{"compound": "near-interface V_As–S defect at Al2O3 on the cation-terminated In0.5Ga0.5As(001) surface", "system": "depth 2.0 Å in In0.5Ga0.5As from interface 1, upper cation-terminated In0.5Ga0.5As(001)/Al2O3 interface", "method": "r2SCAN", "remark": "one site in one model; shallow levels aren't counted", "q (E_VBM ≤ EF ≤ E_CBM, In0.5Ga0.5As) [e]": 1}